We ran PET-OMat-S (machine-learned potential) on TaNi2Pd (Pmmn) (remark: without LO-TO splitting) and found that its highest zone-center phonon is 244 cm-1.